Simulation summary

When the 12 O atoms (those within 4 Å of the defect) at an O vacancy holding one H (charge +1; as H on metal; the missing O was bonded to 2 In and 1 Ga; nearest metals In at 2.0 Å, In at 2.2 Å, Ga at 2.9 Å, Ga at 3.1 Å and Zn at 3.2 Å) in amorphous InGaZnO4 of low density (5.53 g/cm³) is calculated with DFT-r2SCAN (remark: not checked against measurements; a learned potential made the glass; without the cell's charged background, about 0.2 eV higher per unit of positive charge), the mean initial-state ΔE_B(O 1s) relative to the same atoms with no defect is 0.00 eV.